TASK run on V_O+NH near the interface of amorphous Al2O3 on amorphous InGaZnO4, at a depth of 0.2 Å in amorphous InGaZnO4 from interface 1 (remark: one site in one model; the passivant doesn't stay bonded at the defect; includes a wider rearrangement of the stack; an unsure charge correction; the same calculation in HSE06 missed its lab check) finished: thermodynamic transition level ε(+4/+3) relative to the valence band maximum of amorphous InGaZnO4 = 1.07 eV
HSE06 run on defect complex of an O vacancy and 2 N substituted for 2 adjoining O in the vicinity of the a-SiO2–a-InGaZnO4 interface (structural model 2), at a depth of 1.2 Å in amorphous InGaZnO4 from interface 1 (remark: one site in one model; a metastable level; includes a wider rearrangement of the stack; this method missed its lab check) finished: thermodynamic transition level ε(+3/+2) relative to the valence band maximum of amorphous InGaZnO4 = 1.00 eV
HISS run on near-interfacial O_i defect in an a-HfO2/a-InGaZnO4 stack, 0.5 Å into the amorphous HfO2 from interface 1, bonded to 1 Hf + 1 O + 1 Zn at charge 0, bonded to 1 Hf + 1 In + 1 Zn at charge -2 (remark: one site in one model; includes a wider rearrangement of the stack; not converged with the cell's size; its depth differs with its charge; the same calculation in HSE06 missed its lab check) finished: thermodynamic transition level ε(0/-2) relative to the valence band maximum of amorphous InGaZnO4 = 2.42 eV